4H-silicon carbide, defect pair of interstitial carbon and interstitial carbon, total spin moment of 1 μB in the +1 charge state and 0 μB in the 0 charge state by r2SCAN meta-GGA (remark: this method missed its lab check) → transition level above valence band (+1/0) 0.52 eV, transition level below conduction band (+1/0) 2.09 eV
tetragonal perovskite PTO, argon interstitial by DD-RSH-CAM (remark: the carriers may be the host's own; a lower state may be missing; the guest may have taken a host atom's site; this method missed its lab check) → transition level above valence band (+4/+3) 0.44 eV, transition level below conduction band (+4/+3) 3.42 eV, transition level above valence band (+3/+2) 0.70 eV, transition level below conduction band (+3/+2) 3.16 eV
Zn interstitial in a-Si2N2O, mean of per-cell minimum-energy sites by r2SCAN meta-GGA (remark: not checked against measurements; a learned potential made the glass; the guest binds to a flaw of the glass in some cells) → transition level above valence band (+2/0) 1.08 eV
I substitutional at the Se site of freestanding single-layer InSe by dielectric-dependent range-separated hybrid r2SCAN (remark: such values missed their lab check) → transition level above valence band (+1/-1) 2.41 eV, transition level below conduction band (+1/-1) 0.76 eV, transition level relative to the vacuum level (+1/-1) -4.53 eV
hexagonal gallium nitride, defect pair of a vacant nitrogen site and a substitutional beryllium impurity at the gallium site, total spin moment of 1 μB in the +1 charge state and 0 μB in the 0 charge state by r2SCAN meta-GGA (remark: one charge is never the lowest (negative U); this method missed its lab check) → transition level above valence band (+1/0) 0.36 eV, transition level below conduction band (+1/0) 2.00 eV
bixbyite indium(III) oxide in Ia-3, no. 206, defect pair of a substitutional tin impurity at the indium site and a substitutional carbon impurity at the oxygen site, lowest-energy configuration for each charge state by HSE06 hybrid DFT (remark: the pair may not be bound; its two charges lie on unlike sites or axes; not checked against measurements) → transition level above valence band (+2/0) 2.33 eV, pressure coefficient of the transition level's height above the valence band (+2/0) -5 meV/GPa, pressure coefficient of the transition level's depth below the conduction band (+2/0) 42 meV/GPa
α-quartz silica in P3221, no. 154, defect pair of a vacant silicon site and a substitutional phosphorus impurity at the silicon site, total magnetization (μB): 1 for q = -2, 0 for q = -3, metastable minimum for q = -3 by HISS (remark: one charge is never the lowest (negative U); an unsure charge correction; this method missed its lab check) → transition level above valence band (-2/-3) 5.99 eV, transition level below conduction band (-2/-3) 2.98 eV
Al7BN8 in Cm, no. 8, substitutional vanadium impurity at the boron site, chemically ordered alloy by r2SCAN with HSE06 band edges (remark: less sure for a partly filled d or f shell; the host's gap may be too narrow; this method missed its lab check) → transition level above valence band (+2/+1) 1.52 eV, transition level below conduction band (+2/+1) 3.57 eV, transition level above valence band (+1/0) 2.23 eV, transition level below conduction band (+1/0) 2.85 eV, transition level above valence band (0/-1) 4.18 eV, transition level below conduction band (0/-1) 0.90 eV